Simulation summary

[r2SCAN meta-GGA] Sc4FeGa12 in Im-3m, #229: elongation ratio of the Wulff shape = 1, flatness of the equilibrium crystal habit = 1, dominant facet family's share of the equilibrium crystal shape (ECS) area = 57 %, Wulff-averaged surface energy = 1.129 J/m², formation energy of a 5 nm nanoparticle = -0.329 eV per atom, Wulff crystal sphericity = 0.95